rev-vdW-DF2 run on amorphous SiO2 surface with 4.1 OH groups per nm², band of the N-C stretch of CH3 bonded to N (mixed with the C-C stretch of CH3 bonded to C; the lower in wavenumber of 2 such; 2 modes per cell) at the reacting site before the step O-H* + O-Hf(NEtMe)3* → (O)2Hf(NEtMe)2* + HNEtMe (earlier: Hf(NEtMe)4 binds at O-H and loses NEtMe as HNEtMe), computational cell 1.5 nm² in area (remark: one small patch, and a learned potential made the glass) finished: avg. bond length (stretching bonds) = 1.464 angstrom
rev-vdW-DF2 run on H-saturated Si(100)-2×1 (two H per dimer, one on each Si), band of the symmetric Si-Cl stretch of Cl bonded to Si (mixed with the Si-Si stretch of Si bonded to C, two Cl and Si; one mode per cell) at the reacting site after the step Si-H* + Si(nPr)Cl3 → Si-Si(nPr)Cl2* + HCl, computational cell 1.2 nm² in area (remark: the product may have lower forms) finished: avg. bond length (stretching bonds) = 2.090 angstrom